A free-standing 1.32 nm diameter [100] nanowire of Ta (Im-3m) (25 atoms per repeat) was studied in PBEsol on rescaled r2SCAN geometries (remark: this method missed its lab check on elements' work functions), where its electron work function equals 4.26 eV.
a rearranged form of bare C54-TiSi2(001), after adsorbing 15.3 H per nm² (1.57 nm² cell) was studied in RPBE//r2SCAN+rVV10 (remark: a rebuilt layer, which a real surface needn't reach), where its φ equals 4.06 eV and its change in work function from the unmodified surface equals -0.24 eV.